[r²SCAN] AlNaGe2O6 (space group C2, monoclinic): density = 4.40 g/cm³, energy above competing phases = 56 meV/atom, cohesive energy = 5.15 eV/atom
[r²SCAN] RhGeAs (space group P2_1/c, monoclinic): volume = 16.9 Å³ per atom
[Quantum ESPRESSO (PBE, equivalent core)] H3C-Si-O-Si(NH)-OH dimer structure at a strain of +0.5%: Si 2p shift of the left atom = 1.33 eV, Si 2p shift of the right atom = 2.01 eV
[r2SCAN+rVV10] CaBa (space group Pm-3m, cubic): density = 2.76 g/cm³, cohesive energy = 2.17 eV/atom, states at Fermi level = 1.744 per eV per atom
[our DFT code (PBEsol)] HfO2: polar orthorhombic HfO2 with 1 C and 1 La added, and 1 Hf and 2 O removed, in charge state +1, structure 931e11: energy from the start = -0.08 eV
[r2SCAN+rVV10] Ce7N8Te2 (space group C2/m, monoclinic), (001) facet: ionization potential = 3.01 eV
[HSE06+D3] Ga2CdSe2S2 (space group P2_1, monoclinic): volume = 23.3 Å³ per atom
[r2SCAN+rVV10] BiTeI (space group P3m1, trigonal), (10-12) facet: surface energy = 0.38 J/m²
[VASP (PBEsol)] H in Cu with 100 ppm Ti at 240 °C: migration barrier = 0.410 eV, trap's binding energy = 0.100 eV, log10 of the apparent Sieverts' constant in mol/(m³ Pa^½) = -3.14, log10 of the permeability in mol/(m s Pa^½) = -13.45
[GGA-PBE] Pt3Na (space group Pm-3m, cubic): volume = 15.8 Å³ per atom
[r2SCAN+rVV10] TlCuO (space group I-4m2): net magnetic moment = 0.00 μB per atom
[r2SCAN+rVV10] PdCs2F4 (space group I4/mmm, tetragonal): density = 4.48 g/cm³, energy above competing phases = 11 meV/atom, cohesive energy = 3.76 eV/atom